the aqueous ligand substitution [RuF4(H2O)2]⁻ + F⁻ → [RuF5(H2O)]²⁻ + H2O was studied in PBE0-D3(BJ)/SMD//B3LYP-D4 with no outer waters (remark: the same calculation in ωB97M-V/SMD missed its lab check; the method's mean absolute error on like measurements is 8.8 log units), where its log K for binding at 25 °C equals 6.8.
the aqueous equilibrium [Zn(H2O)6]²⁺ + C2H2O2S²⁻ ⇌ [Zn(C2H2O2S)(H2O)4] + 2 H2O (ligand, in any protonation state: thioglycolate) was studied in PBE0-D3(BJ)/SMD//B3LYP-D4 with no outer waters (remark: the same calculation in ωB97M-V/SMD missed its lab check; the method's mean absolute error on like measurements is 8.8 log units), where its log K for binding at 25 °C equals 23.8.
Within r²SCAN-D4/SMD//B3LYP-D4 with no outer waters, the aqueous complexation reaction Cr(HO2)2(H2O)4⁺ + HO2⁻ = Cr(HO2)3(H2O)3⁰ + H2O (ligand, in any protonation state: peroxide) (remark: the same calculation in ωB97M-V/SMD missed its lab check; the method's mean absolute error on like measurements is 8.8 log units) is found to have a log K for binding at 25 °C of 16.7.
Within r²SCAN-D4/SMD//B3LYP-D4 with no outer waters, the complexation reaction [Mn(HO2)2(H2O)4] + HO2⁻ → [Mn(HO2)3(H2O)3]⁻ + H2O in water (ligand, in any protonation state: peroxide) (remark: the same calculation in ωB97M-V/SMD missed its lab check; the method's mean absolute error on like measurements is 8.8 log units) is found to have a log K for binding at 25 °C of 6.9.
Within r²SCAN-D4/SMD//B3LYP-D4 with 12 explicit outer waters, the reaction [Co(NH3)4(H2O)2]³⁺ + NH3 ⇌ [Co(NH3)5(H2O)]³⁺ + H2O in aqueous solution (remark: the same calculation in ωB97M-V/SMD missed its lab check; the method's mean absolute error on like measurements is 1.9 log units) is found to have a log K for binding at 25 °C of 4.0.
[Au(H2O)4]³⁺ + CH2N5⁻ ⇌ [Au(CH3N5)(OH)(H2O)2]²⁺ + H2O in water (ligand, in any protonation state: 5-aminotetrazolate) was studied in PBE0-D3(BJ)/SMD//B3LYP-D4 with no outer waters (remark: the same calculation in ωB97M-V/SMD missed its lab check; the method's mean absolute error on like measurements is 8.8 log units), where its log K for binding at 25 °C equals 41.3.
the reaction [Cu(H2O)6]²⁺ + HO2⁻ ⇌ [Cu(HO2)(H2O)4]⁺ + 2 H2O in aqueous solution (ligand, in any protonation state: peroxide) was studied in PBE0-D3(BJ)/SMD//B3LYP-D4 with 12 explicit outer waters (remark: the same calculation in ωB97M-V/SMD missed its lab check; the method's mean absolute error on like measurements is 2.2 log units), where its log K for binding at 25 °C equals 9.1.
the conversion of [Mg(H2O)6]²⁺ to dissolved [Mg(C2H6O7P2)(H2O)4] in water with uptake of one C2H6O7P2²⁻ and loss of 2 H2O (ligand, in any protonation state: 1-hydroxyethane-1,1-diphosphonate) was studied in LC-ωPBE-D3(BJ)/SMD//B3LYP-D4 with no outer waters (remark: the same calculation in ωB97M-V/SMD missed its lab check; the method's mean absolute error on like measurements is 8.8 log units), where its log K for binding at 25 °C equals 13.7.
the aqueous equilibrium [In(H2O)6]³⁺ + CHN4⁻ ⇌ [In(CHN4)(H2O)5]²⁺ + H2O (ligand, in any protonation state: tetrazolate) was studied in PBE0-D3(BJ)/SMD//B3LYP-D4 with 12 explicit outer waters (remark: the same calculation in ωB97M-V/SMD missed its lab check; the method's mean absolute error on like measurements is 2.2 log units), where its log K for binding at 25 °C equals 4.4.
Within ωB97M-V/SMD//B3LYP-D4 with 12 explicit outer waters, the aqueous complexation reaction Co(H3SiO4)(H2O)5⁺ + H3SiO4⁻ = Co(H3SiO4)2(H2O)4⁰ + H2O (ligand, in any protonation state: silicate) (remark: this method missed its lab check; the method's mean absolute error on like measurements is 1.8 log units) is found to have a log K for binding at 25 °C of 5.2 and a standard Gibbs free energy of reaction at 25 °C of -29.9 kJ mol⁻¹.
the aqueous equilibrium [Ce(H2O)9]⁴⁺ + C2H3O2⁻ ⇌ [Ce(C2H4O2)(OH)(H2O)7]³⁺ + H2O (ligand, in any protonation state: acetate) was studied in r²SCAN-D4/SMD//B3LYP-D4 with no outer waters (remark: the same calculation in ωB97M-V/SMD missed its lab check; the method's mean absolute error on like measurements is 8.8 log units), where its log K for binding at 25 °C equals 15.4.
the aqueous equilibrium [Cr(H2O)6]³⁺ + C2H4NO2⁻ ⇌ [Cr(C2H4NO2)(H2O)4]²⁺ + 2 H2O (ligand, in any protonation state: glycinate) was studied in ωB97M-V/SMD//B3LYP-D4 with no outer waters (remark: this method missed its lab check; the method's mean absolute error on like measurements is 8.1 log units), where its log K for binding at 25 °C equals 23.0 and its standard Gibbs free energy of reaction at 25 °C equals -131.1 kJ mol⁻¹.
the conversion of [Cu(NH2OH)(H2O)3]⁺ plus NH2OH to [Cu(NH2OH)2(H2O)]⁺ plus 2 H2O in aqueous medium (ligand, in any protonation state: hydroxylamine) was studied in r²SCAN-D4/SMD//B3LYP-D4 with no outer waters (remark: the same calculation in ωB97M-V/SMD missed its lab check; the method's mean absolute error on like measurements is 8.8 log units), where its log K for binding at 25 °C equals 5.5.
the aqueous equilibrium [In(H2O)6]³⁺ + C10H12N2O8⁴⁻ ⇌ [In(C10H12N2O8)(H2O)2]⁻ + 4 H2O (ligand, in any protonation state: ethylenediaminetetraacetate) was studied in ωB97M-V/C-PCM//B3LYP-D4 with no outer waters (remark: the same calculation in ωB97M-V/SMD missed its lab check), where its log K for binding at 25 °C equals 87.0.
Within ωB97M-V/SMD//B3LYP-D4 with 12 explicit outer waters plus a DLPNO-CCSD(T) correction found without them, the aqueous equilibrium [Ga(NH3)(H2O)5]³⁺ + NH3 ⇌ [Ga(NH3)2(H2O)4]³⁺ + H2O (remark: the same calculation in ωB97M-V/SMD missed its lab check; the method's mean absolute error on like measurements is 2.3 log units) is found to have a log K for binding at 25 °C of 4.8.
Within r²SCAN-D4/SMD//B3LYP-D4 with no outer waters, aqueous complex formation ([Co(H2O)6]^2+ + C2H2N3^- = [Co(C2H2N3)(H2O)5]^+ + H2O) (ligand, in any protonation state: 1,2,4-triazole) (remark: the same calculation in ωB97M-V/SMD missed its lab check; the method's mean absolute error on like measurements is 8.8 log units) is found to have a log K for binding at 25 °C of 10.3.